We ran HSE06 on the N–Zn complex (N<sub>Si</sub>–Zn<sub>Si</sub>) in diamond cubic Si (Fd-3m) (total spin moment of 1 μB in the 0 charge state and 0 μB in the -1 charge state) (remark: such energies were too low in their lab check) and found that its vertical emission energy for radiative electron capture at charge state 0 is 0.69 eV and its vertical excitation energy from the VBM to the defect level, initial charge state 0 is 0.46 eV.
We ran HSE06 on W in an interstitial position (W<sub>i</sub>) in monoclinic HfO<sub>2</sub> (total spin moment of 1 μB in the +1 charge state and 0 μB in the 0 charge state) (remark: the spin is unsure; the host also self-traps holes; such energies were too low in their lab check) and found that its vertical emission energy for radiative capture of a hole by the defect in charge state 0 is 3.56 eV and its vertical excitation energy from the VBM to the defect level, initial charge state +1 is 5.27 eV.